{"formula": "Li4SrSb2", "sg": "P63/mmc, No. 194", "xc": "DFT-HSE06", "theoretical band gap [eV]": 1.11}
{"formula": "BaPdGe3", "sg": "I4mm", "xc": "DFT-r2SCAN", "volume [Å³/atom]": 21.8}
{"formula": "SrPtCd", "sg": "P-62m, No. 189", "xc": "DFT-r2SCAN", "net magnetic moment [μB/atom]": 0.00}
{"formula": "Cs5GeP3", "sg": "P-62m, No. 189", "xc": "DFT-r2SCAN", "density [g/cm³]": 3.44, "energy above competing phases [meV/atom]": 84, "cohesive energy [eV/atom]": 2.35}
{"formula": "CsCO2N4", "sg": "P-1", "xc": "DFT-r2SCAN", "formation energy [eV/atom]": -0.18}
{"formula": "Pb3Te2I2", "sg": "R-3m, No. 166", "xc": "r2SCAN, of the electrons alone", "birefringence": 0.712, "refractive index": 3.339}
{"formula": "antiperovskite Fe3AgN", "xc": "DFT-r2SCAN", "net magnetic moment [μB/atom]": 1.62}
{"formula": "MgPt4AlSi", "sg": "P4/mmm, No. 123", "xc": "DFT-PBEsol", "density [g/cm³]": 13.64, "states at Fermi level [per eV per atom]": 0.21}
{"formula": "LiN", "sg": "P6/m, No. 175", "xc": "DFT-r2SCAN", "volume [Å³/atom]": 10.3}
{"formula": "phenakite-type LiZnPO4", "xc": "DFT-HSE06", "theoretical least direct gap [eV]": 6.30}
{"formula": "La3Ga", "sg": "I-42m", "xc": "r2SCAN+rVV10", "density [g/cm³]": 6.41, "cohesive energy [eV/atom]": 4.25}
{"formula": "RbGeAs", "sg": "P63mc, No. 186", "xc": "DFT-r2SCAN", "volume [Å³/atom]": 29.1}
{"formula": "KSb4O6Br", "sg": "P6/mmm, No. 191", "xc": "DFT-r2SCAN", "electronic permittivity": 3.76}
{"formula": "HgBrCl", "sg": "Cmc21, No. 36", "xc": "r2SCAN+rVV10", "net magnetic moment [μB/atom]": 0.00}
{"formula": "Rb2ZnTiO4", "sg": "Pc, No. 7", "xc": "DFT-HSE06", "theoretical least direct gap [eV]": 5.32}
{"formula": "LaThP2", "sg": "R-3m, No. 166", "xc": "DFT-PBEsol", "theoretical band gap [eV]": 0.00}